First-principles data

Within transition-state theory on HSE06-D3(BJ)//r2SCAN+rVV10, the reaction [C6H4N3]* + HfCp(NMe2)3 → NMe2* + [C6H4N3]Hf(C5H5)(NMe2)2 (HfCp(NMe2)3 = (cyclopentadienyl)tris(dimethylamido)hafnium) at a full inhibitor layer of benzotriazole (bound by benzotriazole + OH* → C6H4N3* + H2O; 2.1 per nm²) on amorphous SiO2 surface bearing 4.1 OH groups per nm² (A = 1.45 nm², P = 10 Pa) (remark: not checked against measurements; an unconfirmed saddle; one patch of a glass that a learned potential made; the separated products may be too high; the slab has a lower form; with estimated vibrations) is found to have a lg(r_net / s⁻¹) per site, competing pathways excluded, T = 150 °C of -9.3, a lg(r_net / s⁻¹) per site, competing pathways excluded, T = 250 °C of -8.5 and a lg(r_net / s⁻¹) per site, competing pathways excluded, T = 350 °C of -7.9. Within transition-state theory on optB88-vdW//r2SCAN+rVV10, the reaction [C11H19O2]* + Ru(tmm)(CO)3 → [C11H19O2]Ru(tmm)(CO)2* + CO (Ru(tmm)(CO)3 = tricarbonyl(trimethylenemethane)ruthenium) at a full inhibitor layer of 2,2,6,6-tetramethyl-3,5-heptanedione (enol) (bound by Hthd + NH2* → C11H19O2* + NH3; 1.7 per nm²) on a-Si3N4 with 4.3 NH2/nm² and 4.3 NH/nm² (A = 1.16 nm², P = 10 Pa) (remark: not checked against measurements; an unconfirmed saddle; its edge-sharing tetrahedra may be unusually reactive; one patch of a glass that a learned potential made; the slab has a lower form; with estimated vibrations) is found to have a lg(r_net / s⁻¹) per site, competing pathways excluded, T = 150 °C of -22.9, a lg(r_net / s⁻¹) per site, competing pathways excluded, T = 250 °C of -18.6 and a lg(r_net / s⁻¹) per site, competing pathways excluded, T = 350 °C of -15.6.